crystal & system & method & remark & ¹⁷O quadrupolar coupling constant C_Q [MHz] \\
\hline
amorphous InGaZnO4 of low density (5.53 g/cm³) & O atom (bonded to 1 In, 1 Ga and 2 Zn; 3.11 Å from the defect) at interstitial H (charge -1; as H on metal; nearest metals Zn at 1.6 Å, Zn at 1.7 Å, In at 2.3 Å, Ga at 3.3 Å and Zn at 3.5 Å) & HSE06 on r2SCAN geometries & such values missed their lab check; a learned potential made the glass; usually not the lowest form at this charge & 2.55 \\